DFT results

According to PBEsol, Cs3CdPb2F9 [P-3m1] has a hole mass (harmonic mean over directions) of 1.100 m_e and an energy of mixing from CsPbF3 and CsCdF3 in the Pm-3m structure of -2.253 meV/atom.